DFT results

PET-OMat-S (machine-learned potential) predicts that a neutral vacant Mo site (Va_Mo) in WMoN2 (P3m1) (36-atom cell, from the pure elements) has a formation enthalpy of 2.09 eV.

MACE-MPA-0+D3(BJ) (machine-learned potential) gives a neutral vacant O site (Va_O) in L-SbOF (24-atom cell, from the pure elements) a formation enthalpy of 4.17 eV.

PBEsol gives a neutral Zn vacancy (site 1 of 3) in MgZn5O6 (R3) (24-atom cell, from the pure elements) a formation enthalpy of 5.74 eV.

PBEsol predicts that a neutral vacant Zr site (Va_Zr) in ZrCuSiAs (P4/nmm) (32-atom cell, from the pure elements) has a formation enthalpy of 4.22 eV.

LDA predicts that a neutral N interstitial (N_i) in alpha-Ge3N4 (28-atom cell, Ge-rich) (remark: doubtful: it includes the strain energy of another functional's geometry) has a formation enthalpy of 4.03 eV.

PBEsol gives a neutral vacant Rh site (Va_Rh) in RhF3 (R-3c) (32-atom cell, Rh-rich) a formation enthalpy of 3.30 eV.

PBEsol gives a neutral Te-on-Hg antisite (site 2 of 2) in Cd3Hg3Se2STe3 (Cm) (36-atom cell, from the pure elements) a formation enthalpy of 1.68 eV.

PBE+D3(BJ) gives a neutral vacant Al site (Va_Al) in Al4P2AsSb (P-42m) (32-atom cell, from the pure elements) (remark: doubtful: it includes the strain energy of another functional's geometry) a formation enthalpy of 3.58 eV.

PBE predicts that a neutral vacant O site (Va_O) (4-fold site) in CaCu2O3 (Pmmn) (24-atom cell, from the pure elements) has a formation enthalpy of 2.65 eV.

LDA predicts that a neutral vacant Cd site (Va_Cd) in Rb2CdCl4 (I4/mmm) (35-atom cell, from the pure elements) (remark: doubtful: it includes the strain energy of another functional's geometry) has a formation enthalpy of 5.32 eV.

PET-OMat-S+D3(BJ) (machine-learned potential) predicts that neutral antisite Cd on the Mg sublattice (Cd_Mg) in MgCdTe2 (P-4m2) (32-atom cell, from the pure elements) has a formation enthalpy of 0.91 eV.

PBEsol predicts that a neutral vacant Ga site (Va_Ga) (site 4 of 7) in Ga7As3Sb4 (P1) (28-atom cell, from the pure elements) (remark: doubtful) has a formation enthalpy of 2.07 eV.

BLYP predicts that neutral antisite Zn on the Mg sublattice (Zn_Mg) in MgZn3O4 (P3m1) (32-atom cell, from the pure elements) (remark: doubtful: it includes the strain energy of another functional's geometry) has a formation enthalpy of 2.77 eV.

PBE predicts that a neutral O interstitial in Ta2O5 (Cmmm) (28-atom cell, Ta-rich) (remark: doubtful: it includes the strain energy of another functional's geometry) has a formation enthalpy of 4.99 eV.

r2SCAN gives a neutral Se vacancy in Cd3SeTe2 (C2) (24-atom cell, from the pure elements) a formation enthalpy of 2.51 eV.

PBE predicts that a neutral Mo vacancy (site 1 of 2) in MoSi2C3 (P3m1) (48-atom cell, from the pure elements) has a formation enthalpy of 3.40 eV.

PBEsol gives a neutral vacant W site (Va_W) (next to 6 S) in a sheet of W3S5Te (27-atom cell, from the pure elements) a formation enthalpy of 6.79 eV.

PBEsol gives a neutral O vacancy (site 1 of 2) in GeSiO4 (C2221) (24-atom cell, from the pure elements) a formation enthalpy of 3.83 eV.

PBE+D3(BJ) gives neutral antisite P on the Al sublattice (P_Al) (next to 1 As and 3 P) in GaAl5AsP5 (Pmm2) (24-atom cell, from the pure elements) (remark: doubtful: it includes the strain energy of another functional's geometry) a formation enthalpy of 2.78 eV.

r2SCAN predicts that a neutral Pb interstitial (Pb_i) in PbCdSnTe3 (P3m1) (24-atom cell, from the pure elements) (remark: doubtful) has a formation enthalpy of 1.58 eV.

optB88-vdW gives a neutral H interstitial (H_i) in spinel CdGa2O4 (28-atom cell, from the pure elements) (remark: doubtful: it includes the strain energy of another functional's geometry) a formation enthalpy of 1.77 eV.

PBE gives a neutral vacant B site (Va_B) in AlB2-type TaB2 (P6/mmm) (24-atom cell, Ta-rich) (remark: doubtful: it includes the strain energy of another functional's geometry) a formation enthalpy of -1.20 eV.

PBEsol gives a neutral vacant Pt site (Va_Pt) in FePt2Ni (P4/mmm) (32-atom cell, from the pure elements) a formation enthalpy of 2.13 eV.

MACE-MPA-0 (machine-learned potential) predicts that a neutral vacant Ba site (Va_Ba) in ThCr2Si2-type BaPd2As2 (25-atom cell, from the pure elements) has a formation enthalpy of 3.42 eV.

MACE-MPA-0+D3(BJ) (machine-learned potential) predicts that a neutral vacant O site (Va_O) (next to 3 Si) in SnSi3O8 (Cmmm) (24-atom cell, from the pure elements) has a formation enthalpy of 6.90 eV.

SevenNet-0 (machine-learned potential) gives a neutral vacant Si site (Va_Si) (site 2 of 2) in SnSi2Ge3 (P3m1) (24-atom cell, from the pure elements) a formation enthalpy of 1.25 eV.

PBEsol predicts that a neutral O interstitial (O_i) in KSnAs (P6_3mc) (24-atom cell, from the pure elements) has a formation enthalpy of -2.54 eV.

PET-OMAD-S (machine-learned potential) gives a neutral vacant Zr site (Va_Zr) in ZrTaSi2 (R-3m) (28-atom cell, from the pure elements) a formation enthalpy of 2.49 eV.

PBE+D3(BJ) gives a neutral vacant Se site (Va_Se) (site 1 of 3) in NbWSSe3 (P3m1) (24-atom cell, from the pure elements) a formation enthalpy of 3.42 eV.

r2SCAN+D4 gives a neutral vacant Si site (Va_Si) (next to 3 C) in CSi3 (P3m1) (36-atom cell, Si-rich) (remark: doubtful: it includes the strain energy of another functional's geometry) a formation enthalpy of -0.28 eV.

LDA predicts that a neutral vacant Li site (Va_Li) in orthorhombic LiTiPO5 (32-atom cell, from the pure elements) has a formation enthalpy of 5.62 eV.

PBE predicts that neutral antisite Ag on the Mg sublattice (Ag_Mg) (site 2 of 2) in Mg2Ag3In3 (P-6m2) (24-atom cell, from the pure elements) has a formation enthalpy of 0.35 eV.